With DFT-HSE06, we obtain for Na2O6TeTi (R-3) a calculated band gap of 3.68 eV.